Calculations on N_Si + H near the Si₄O₅N₂/Si(001) interface (3.9 Å deep in Si, measured from interface 1) with r²SCAN (remark: one site in one model; not checked against measurements) yield a binding energy (positive if bound) relative to interstitial H 5.5 Å into the Si (Fermi level at the VBM of Si) of 1.77 eV, a binding energy (positive if bound) relative to interstitial H 5.5 Å into the Si (Fermi level at mid-gap of Si) of 2.15 eV and a binding energy (positive if bound) relative to interstitial H 5.5 Å into the Si (Fermi level at the CBM of Si) of 2.14 eV.